{"formula": "delta-Ni2Al3", "sg": "P-3m1", "case": "(0001) facet, thickness t = 4.9 Å", "xc": "PBE", "surface energy σ [J m-2]": 1.62}
{"formula": "ZrPtGe2", "sg": "Pmn21", "case": "(100) surface, 6.1 Å film", "xc": "r²SCAN", "surface energy σ [J m-2]": 1.32}
{"formula": "Mg4PdZn", "sg": "C2/m", "case": "(100) facet, thickness t = 20.2 Å", "xc": "PET-OMat-S (machine-learned potential)", "surface energy σ [J m-2]": 0.66}
{"formula": "Ga2PAs", "sg": "Pmn21", "case": "(100) surface, 3.9 Å film", "xc": "PBEsol", "surface energy σ [J m-2]": 0.62}
{"formula": "SrBiO2I", "sg": "Cmcm", "case": "(100) surface, 8.8 Å film", "xc": "r2SCAN+D3(BJ)", "remark": "doubtful: it includes the strain energy of another functional's geometry", "surface energy σ [J m-2]": 1.06}
{"formula": "Pt2AgCu3", "sg": "Amm2", "case": "(010) facet, thickness t = 7.4 Å", "xc": "rev-vdW-DF2", "remark": "doubtful: it includes the strain energy of another functional's geometry", "surface energy σ [J m-2]": 1.73}
{"formula": "AgCu2Sn", "sg": "Pmmn", "case": "(100) facet, thickness t = 6.6 Å", "xc": "PET-MAD-S 1.6 (machine-learned potential)", "surface energy σ [J m-2]": 0.91}
{"formula": "copper", "case": "(110) facet, thickness t = 6.3 Å", "expt.": "Cu (Fm-3m): mean surface energy = 1.67 J/m² (near melting point)", "xc": "PBEsol", "surface energy σ [J m-2]": 1.88}
{"formula": "dilanthanum trisulfide", "sg": "Pnma", "case": "(010) facet, thickness t = 8.2 Å", "xc": "LDA", "surface energy σ [J m-2]": 1.06}
{"formula": "ordered Sc0.5Ga0.5N", "sg": "Fd-3m", "case": "(001) facet, thickness t = 6.5 Å", "xc": "PET-OMAD-S (machine-learned potential)", "surface energy σ [J m-2]": 1.03}
{"formula": "CoNi2Si6", "sg": "Immm", "case": "(100) facet, thickness t = 3.8 Å", "xc": "PBEsol", "surface energy σ [J m-2]": 1.67}
{"formula": "ordered Hf0.5Ti0.5GeSi", "sg": "F222", "case": "(110) facet, thickness t = 10.9 Å", "xc": "PET-OMat-S (machine-learned potential)", "surface energy σ [J m-2]": 1.73}
{"formula": "Y2PtZn", "sg": "P4/mmm", "case": "(110) facet, thickness t = 5.0 Å", "xc": "r²SCAN", "surface energy σ [J m-2]": 1.14}
{"formula": "HfTiVN3", "sg": "Imm2", "case": "(010) facet, thickness t = 8.7 Å", "xc": "PBE", "surface energy σ [J m-2]": 1.26}
{"formula": "alpha-molybdenum monoboride", "case": "(110) facet, thickness t = 4.4 Å", "xc": "PBE", "surface energy σ [J m-2]": 2.66}
{"formula": "Fe2PtNi9", "sg": "P-3m1", "case": "(0001) facet, thickness t = 18.6 Å", "xc": "PBE", "surface energy σ [J m-2]": 2.12}